formula, theory, log₁₀ of contact resistivity ρc in Ω-cm²
gallium substituted for silicon at site 6 (next to 2 Ti and 4 Si) in atomic layer 2 of wide sample 3 of an amorphous Ti₀.₅₀Si₀.₅₀ contact on silicon, a tunnelling model on HSE06 with spin–orbit coupling, -8.19